Computed values

* surface-bound Mo(NH2)(HI)I2 on (001)-oriented, Mo/N-terminated beta-phase Mo2N: rev-vdW-DF2 (remark: close to its periodic image, so may depend on the cell's size; some starts fell apart, so it may be short-lived) Mo–N bond distance in the adsorbate 2.16 Å, N–H bond distance in the adsorbate 1.02 Å